Crystal	Space group	System	Functional	Remark	Result
LaAuS2	Pbcm	As incorporated on the S sublattice (5-fold site), sublattice concentration 1/16	HSE06	doubtful: a hybrid seldom loses a moment, so this one has probably kept a false state from its start	calculated largest gap near EF 1.167 eV; calculated energy separation between the highest filled and lowest empty states 0.000 eV; total spin magnetic moment of the cell 0.000 μ_B; max. atomic spin moment ms 0.000 μ_B
In3GaAl3As7	Imm2	neutral missing Al atom (site 2 of 3), 28-atom host supercell, chemical potentials taken from the elemental phases	r2SCAN	doubtful: it includes the strain energy of another functional's geometry	defect formation energy 4.31 eV
CrNi6Sn	P4/mmm	Nb incorporated on the Cr sublattice, sublattice concentration 1/4	r2SCAN	-	cell length a 3.629 Å; length of lattice vector c 7.224 Å; mean dopant-site bond length (CN = 12) 2.543 Å; volume change per atom 1.329 %
Ga2TeS	-	two-dimensional (2D) nanosheet	LDA	doubtful	ionization potential 5.06 eV
Zr3Pd2In	P4/mmm	-	PBEsol	-	E_f -0.54 eV atom⁻¹
Mg2ZrIr3	Cmmm	(010)-oriented surface, 6.7-Å-thick slab	HSE06	doubtful: it includes the strain energy of another functional's geometry	surface energy 2.41 J m⁻²
SrVSbO6	Cm	-	MS2	doubtful	electron band mass 3.69 m0
LaZnIn	P31m	Ga incorporated on the Zn sublattice (next to 3 In and 6 La), sublattice concentration 1/9	r2SCAN	-	density of states within about 0.4 eV of the Fermi energy 0.617 states/eV per atom